Computed values

formula, functional, stretched C-H bond length in the TS geometry (bond breaking) [Å], "ν_imag of the transition state (magnitude, slab frozen) [cm^-1]", net adsorbate charge at the transition state from Bader analysis [e], change in forward activation energy on including zero-point energy [eV]
the reaction (EtCp)* → cyclo[C(CH2CH2)CHCHCHCH]* + H* on Ru(10-11), rev-vdW-DF2, 1.56, 795, -0.71, -0.15